Computed values

gaseous Mo(EtCp)(NO), name: (ethylcyclopentadienyl)(nitrosyl)molybdenum; binary-encounter-Bethe (BEB) theory on G0W0 levels//ωB97X-D3(BJ) (remark: not checked against measurements; a ground state's spin is unsure); σ_ion (total, electron impact, 50 eV): 26.8 Å²; σ_ion (total, electron impact, 70 eV): 28.1 Å²; σ_ion (total, electron impact, 100 eV): 27.3 Å²; σ_ion (total, electron impact, 200 eV): 21.7 Å²; σ_ion (total, electron impact, 500 eV): 12.7 Å²; σ_ion (total, electron impact, 1000 eV): 7.72 Å²
gaseous PtCl2(tmeda), name: dichloro(tetramethylethylenediamine)platinum; binary-encounter-Bethe (BEB) theory on G0W0 levels//ωB97X-D3(BJ) (remark: not checked against measurements); σ_ion (total, electron impact, 50 eV): 36.8 Å²; σ_ion (total, electron impact, 70 eV): 38.4 Å²; σ_ion (total, electron impact, 100 eV): 37.0 Å²; σ_ion (total, electron impact, 200 eV): 29.1 Å²; σ_ion (total, electron impact, 500 eV): 17.0 Å²; σ_ion (total, electron impact, 1000 eV): 10.2 Å²